[the Boltzmann equation for a metal (r2SCAN, scaled by Ziman's formula, with PBEsol's spin-orbit correction)] Hf4GaGe in #97: phonon-limited resistivity at 77 K from the Ziman formula (r2SCAN, including any spin-orbit correction) = 5.60 uOhm cm
[the Boltzmann equation for a metal (r2SCAN, scaled by Ziman's formula, with PBEsol's spin-orbit correction)] In5Te6 in #12: phonon-limited resistivity at 77 K from the Ziman formula (r2SCAN, including any spin-orbit correction) = 8.38 uOhm cm